Computed values

formula & case & method & remark & ground-state partial charge on O from Bader analysis [e] & final-state Bader charge of O, including the core-hole charge [e] & number of electrons gained by the adsorbate on core-hole formation from Bader analysis, which overestimates the charge transfer \\
\hline
a-SiO$_{2}$ with OH coverage of 4.1 nm⁻² & O atom (in Cl2HOSi; bonded to H and Si; donating an H bond to O) of the adsorbed product of the step O-SiCl3* + H2O → O-SiCl2(OH)* + HCl (earlier: SiCl4 binds at O-H and loses Cl as HCl), coverage 0.69 per nm² & r2SCAN on r2SCAN+rVV10 geometries & one small patch, and a learned potential made the glass; the surface is metastable, as it has a lower form; the product may have lower forms & -1.50 & -0.88 & 0.13 \\